First-principles data

r2SCAN with HSE06 band edges run on β-lithium phosphate, point defect Cu(Li), Wyckoff position 2a (0, 0.16, 0) (remark: further charges may be stable) finished: zero-phonon line for electron capture in charge state +1 = 5.43 eV, relaxation energy for electron capture in charge state +1 = 1.04 eV, average phonon energy ⟨ħω⟩ for electron trapping at a defect of charge +1 = 87 meV, lower bound on the electron–phonon coupling strength (Huang–Rhys S) for electron capture at defect charge +1 = 12.0, classical activation energy for non-radiative electron capture by a centre of charge +1 = 4.62 eV, PL band maximum ħω_max for radiative capture of a CBM electron in charge state +1 = 4.39 eV
r²SCAN run on Nb0.75Mo0.25Pt (Pmma), chemically disordered alloy finished: mixing enthalpy = -12.2 meV per atom, Ω (regular solution model) = -0.131 eV per shared site, total spin moment per atom = 0.00 μB per atom, theoretical density = 15.04 g/cm³, relative volume deviation from Vegard's law = -0.4 %
RPA+ on HSE06's orbitals run on polar orthorhombic hafnium oxide, interstitial He diffusion, charge state 0 (remark: this method missed its lab check) finished: migration barrier along [0 0 1] = 1.49 eV
r²SCAN run on phenakite-type lithium molybdate, (11-20) face, terminated by O over 2 O finished: surface energy per unit area = 0.47 J/m²